Task: estimate the PBE+rVV10L result for Ge$_3$Si$_5$ [P3m1] ((0001)-plane biaxial strain: -3%).
Answer: average volume per atom 20.4 Å³/atom